| Crystal | Symmetry | Method | Result |
|---|---|---|---|
| Br₆Cs₂ScTl | R3̄ | r2SCAN+rVV10 shifted to the HSE06 gap | refractive index in the long-wavelength limit 1.87; ε_∞ 3.50; real part of the complex refractive index at 589 nm 1.93; long-wavelength birefringence 0.027; Δn at 589 nm 0.030; reciprocal dispersive power 20 |
| H₄K₃Rb | Pm3̄m | r2SCAN + spin-orbit coupling | spin splitting of the valence band 0.00 meV; spin-splitting parameter α of the valence band 0.00 eV Å; spin-orbit split-off energy of the conduction band 0.002 eV; conduction-band spin splitting 0.00 meV; coefficient α of the linear-in-k spin splitting in the conduction band 0.00 eV Å |
| Al₅Pt₃Y | Pnma | r²SCAN | ω_p 4.01 eV; √⟨v_F²⟩ 5.82 ×10⁵ m/s; resistivity–mean free path product (ρλ) 18.7 ×10⁻¹⁶ Ω m²; minimum plasma frequency 2.71 eV; plasma frequency along the direction where it is highest 5.64 eV; product of bulk resistivity and mean free path (ρ_0λ) along the optimal axis 10.1 ×10⁻¹⁶ Ω m² |
| Ba₅N₆Zr₂ | C2/c | r²SCAN | principal EFG component V_zz at the Zr site 13.5 ×10²¹ V/m²; η_Q(Zr) 0.73; magnitude of C_Q(Zr) 57.4 MHz; highest-frequency Zr NQR line 15.9 MHz |
| CeMgInBr6 | P-31c | HSE06 | computed smallest valence-to-conduction band separation at the same k-point 3.84 eV |
| AlIn₂N₃ | Cmc2₁ | r²SCAN | effective electron mass in the a direction 0.16 m0; electron effective mass along [010] 0.17 m0; electron mass parallel to the c-axis 0.17 m0 |
| PdCrO4 | Cmcm | r²SCAN | principal EFG component V_zz at the Cr site 1.07 ×10²¹ V/m²; η_Q(Cr) 0.72; magnitude of C_Q(Cr) 3.89 MHz; highest-frequency Cr NQR line 2.11 MHz |
| BaGa₂Mg₂N₄ | Cm | r2SCAN shifted to the HSE06 gap | index of refraction at 589 nm almost perpendicular to the ab-plane 2.41; refractive index for 589 nm light polarised parallel to the b-axis 2.41; refractive index for 589 nm light polarised at an angle of 7° to the a-axis 2.44 |
| Mn₂Se₄Sn | Pnma | r2SCAN+rVV10 | shortest Sn–Se bond length 2.51 angstrom; shortest Mn–Se bond length 2.62 angstrom |
| AlRuTi₂ | P4/mmm | r²SCAN | Re(ε) at 633 nm 7.2; ε″(633 nm) 26 |
| Ba3Ga3Si2 | Cmcm | r²SCAN | electron occupation of the 5p subshell per barium atom 6.0; occupied Ba 5p band center relative to the Fermi level -13.91 eV; electron occupation of the 4s subshell per gallium atom 1.3; occupied Ga 4s band center relative to the Fermi level -6.51 eV; electron occupation of the 4p subshell per gallium atom 2.6; occupied Ga 4p band center relative to the Fermi level -2.58 eV |
| LaCoH4 | Cmcm | r²SCAN | formation energy per atom -0.55 eV/atom |